Computed values

## HfZrO4 [Pc], Ta on Hf's site, polar orthorhombic phase, Hf and Zr in alternate (001) planes, charge -2, spin 1/2, about C1 symmetry, nucleus: O with 1 Ta at 2.06 Å, 1 Hf at 2.13 Å and 1 Zr at 2.15 Å, 2.06 Å from the atom with the most spin
r2SCAN on HSE06 geometries results
remark: this charge is never the stable one
¹⁷O NQCC: 2.15 MHz
atomic spin population (Voronoi partitioning): 0.039 electrons

## C2H6 on amorphous HfO2 with fluorine at 6.7 per nm², coverage 0.84 × 10¹⁴ cm⁻², molecular state
r2SCAN+rVV10 results
remark: one small patch, and a learned potential made the glass; the surface is metastable, as it has a lower form
shortest H(adsorbate)-Hf(surface) bond length: 2.59 angstrom
largest adsorption-induced change in C-H bond length: 0.006 angstrom
largest C-C bond length change, adsorbed minus free molecule: 0.000 angstrom

## amorphous In-Ga oxide (In:Ga = 1:2), Ga atom (bonded to 4 O at 1.82 to 1.89 Å), defect-free, quenched sample 6
LAK on r2SCAN geometries results
remark: such values missed their lab check; a learned potential made the glass
⁷¹Ga quadrupolar coupling constant C_Q: 23.7 MHz

## a-In–Ga–Zn–O with cation ratio In:Ga:Zn = 4:2:3, O atom (neighbours Ga at 1.86 Å (which has 3 O), Zn at 2.04 Å (4 O), In at 2.21 Å (5 O), In at 2.29 Å (6 O); 3.42 Å from the defect) at an O vacancy holding one H (charge 0; as H on metal; the missing O was bonded to 1 In, 1 Ga and 2 Zn; nearest metals Zn at 1.8 Å, Ga at 1.9 Å, Zn at 2.1 Å, In at 2.6 Å and Zn at 3.3 Å)
r2SCAN meta-GGA results
remark: a learned potential made the glass; it may ionize in a larger cell; this form is never the stable one in HSE06
s-like net spin within the atom's PAW radius: 0.010 electrons
l = 1 projected spin population in the atom's PAW augmentation sphere: 0.037 electrons

## clean Pt(111), C atom (bonded to 3 H and Si; one of 3 alike) of intact adsorbed SiMe3(NMe2), coverage = 0.94/nm2
r2SCAN ΔSCF on r2SCAN+rVV10 geometries results
remark: not checked against measurements
core-level C 1s binding-energy shift (relative to C bonded to 3 H and Si in gaseous SiMe3(NMe2), after adding the adsorbate-free surface's work function): -0.29 eV
initial-state C 1s CLS (ref.: C bonded to 3 H and Si in gas-phase DMATMS, work function Φ of the adsorbate-free surface added): 1.72 eV
C 1s final-state shift relative to C bonded to 3 H and Si in gas-phase DMATMS (vacuum-referenced by adding the adsorbate-free surface's work function): -2.01 eV

## Se2W, tungsten recoil atom, 2H polytype, 6-fold Se-coordinated, 150-atom supercell at 0 K, r2SCAN+rVV10 lattice constants, recoil ~3° off a bond axis, pointing towards that neighbour, 3° from the nearest bond direction, 131° from the c axis, impact parameter 0.1 Å to the Se atom 2.5 Å ahead
r2SCAN molecular dynamics results
remark: not checked against measurements
TDE for any surviving defect: 16.4 eV
E_d (Frenkel defect, not necessarily of the primary knock-on atom): 16.4 eV

## the aqueous cleavage of the Si-O bond of Si(CH3)F2-OSiH3 (a cluster model of a low-k organosilicate) by water (helped by H3PO4), 3 further explicit waters, etchant at 1 mol/L, associative path
PBE0-D3(BJ)/SMD//B3LYP-D4 results
remark: this method missed its lab check
Gibbs energy of activation at 25 °C taken as the largest increase from the reactants or any preceding minimum: 59.1 kJ/mol
log10 of the per-bond transition state theory rate in s⁻¹ at 25 °C in 1 M etchant: 2.4

## zinc-blende AlAs, Ti dopant on an Al site, charge +1, atom: As with 1 Ti at 2.47 Å and 3 Al at 2.49 to 2.50 Å, 2.5 Å from the defect
PBEsol ΔSCF on r2SCAN geometries results
remark: such values missed their lab check; one k-point can split like atoms by about 0.3 eV
As 3d binding energy shift with respect to the pristine bulk: 0.31 eV

## Nb adatom defect in free-standing monolayer WS2 (2H phase)
HSE06 hybrid DFT results
remark: the same atoms are lower as another defect; such sites, shapes and spins missed their lab check
net spin magnetic moment (q = -1): 4 Bohr magnetons
Nb–S bond length to the nearest neighbor (q = -1): 2.29 angstrom
vertical height of Nb above the outermost atomic layer of the monolayer, charge state -1: 1.31 angstrom
Q_B(Nb) at q = -1: 0.97 e

## monoclinic (P21/c) HfO2 with Sc on 6.25% of the cation sites and Mo on 3.12% of the cation sites, stress-free, one quasi-random Hf29Sc2MoO64 cell
HSE06 hybrid DFT results
remark: not checked against measurements
theoretical bandgap (counting any defect levels): 3.19 eV

## diamond cubic Si [Fd-3m], Bi on Si's site next to Pt on Si's site, in its lowest form at each charge
HSE06 hybrid DFT results
remark: the spin is unsure; it may have changed its form
ΔE_f at -2% biaxial strain in the (001) plane, lowest-energy defect orientation, q = +1, E_F = E_VBM: 12 meV
ΔE_form (+1% strain, uniaxial stress ∥ [110], q = +1, E_F at VBM, most stable orientation): -118 meV

## beta-N4Si3, pair made of an Al dopant on a Si site and a C dopant on a Si site, total spin moment of 1 μB in the -2 charge state and 0 μB in the -3 charge state
HSE06 hybrid DFT results
remark: the pair isn't bound at some charges; such barriers missed their lab check, and real ones can be far lower
classical barrier to electron trapping by the defect in charge state -2, from configuration-coordinate curves: 0.11 eV
E_b (Marcus), electron capture, q = -2: 0.07 eV
nonradiative hole capture barrier in the Marcus approximation, charge state -3 before capture: 1.10 eV

## heavily yttrium-doped β-Ga2O3 (C2/m) with dopants occupying 8.33% of the gallium sites (3.2×10²¹ atoms/cm³), neutral impurity under periodic boundary conditions, site surrounded by 6 O, cell held at the undoped r2SCAN lattice, without spin-orbit coupling
LAK on r2SCAN geometries results
remark: not checked against measurements
number of free carriers each dopant contributes to the host bands: 0.00

## a bilayer of PtSSe (S-Pt-Se from the bottom) in AbC CaB stacking, sites lettered from the bottom, anions in capitals
optB86b-vdW results
remark: not checked against measurements
potential step (top vacuum minus bottom vacuum): 1301.6 mV

## clean Ru(0001), band of the Ru-O stretch of O bonded to Mo and Ru (mixed with the Mo-Cl stretch of Cl bonded to Mo; the higher in wavenumber of 2 such; one mode per cell) at the reacting site after the step MoO2Cl2 → MoO2Cl* + Cl*, cell covering 1.0 square nanometres
r2SCAN+rVV10 results
remark: not checked against measurements; the product may have lower forms
I_IR per cell (E ⊥ surface): 23 km/mol

## clean rutile SnO2(110) slab, ordered monolayer of the phosphonic acid C11H26NO3P (R-PO(OH)2 → RPO3H* + H*, R = 11-aminoundecyl, H* on a surface anion)
rev-vdW-DF2 results
remark: not checked against measurements; sensitive to the slab's thickness; a small difference, which magnifies errors; at one density or more, not every molecule is bonded to the surface; at one density or more, a proton has passed between the heads, so the equation gives their average form
grafting energy per additional molecule between grafting densities of 3.11 and 4.66 nm⁻² (negative = favourable): -2.2 eV